Simulation summary

| Compound | Case | Method | Electronic density of states near the Fermi level (within about 0.4 eV) [states/eV per atom] |
|---|---|---|---|
| A15 IrTi3 | copper substituting for titanium, substituted fraction x = 1/24 | DFT (PBEsol) | 1.216 |